We ran DFT (PBEsol) on AlGaBAs$_3$ (P3m1) ((0001)-plane biaxial strain: +1.5%) and found that its elastic strain energy is 4.560 meV/atom and its average in-plane stress (σ$_{xx}$ + σ$_{yy}$)/2 (tensile > 0) is 2.448 GPa.